DFT results

crystal & symmetry & method & remark & maximum local magnetic moment [μB] & magnetization [T] & energy of the lowest non-ferromagnetic order relative to the ferromagnetic state [meV per magnetic atom] \\
\hline
LiFeVO4 & Imma, #74 & r2SCAN+U & - & 3.44 & 0.00 & -8 \\
Ba7LaMnNb15O48 & P1 & DFT-r2SCAN & the magnetic order is undecided & 2.45 & 0.04 & 0.0 \\
NiHfTiO5 & Pnma, #62 & r2SCAN+U & - & 1.67 & 0.00 & -2 \\
CuNi16IrO18 & P312, #149 & r2SCAN+U & - & 1.67 & 0.14 & -91 \\